DFT results

Compound, Method, "Shortest interfacial C–Sc bond, adsorbate C to surface Sc [Å]", "Shortest interfacial O–Sc bond, adsorbate O to surface Sc [Å]", "Shortest interfacial H–Sc bond, adsorbate H to surface Sc [Å]", "Shortest interfacial Si–Sc bond, adsorbate Si to surface Sc [Å]", "Shortest interfacial Cl–Sc bond, adsorbate Cl to surface Sc [Å]", Longest C–C bond in the adsorbed species [Å]
SiCl2OC(CH3)(CHC(CH3)(O)) adsorbed on Sc/Si-terminated ScSi(010) (axes c < a < b), rev-vdW-DF2, 2.36, 2.02, 2.27, 2.76, 2.60, 1.51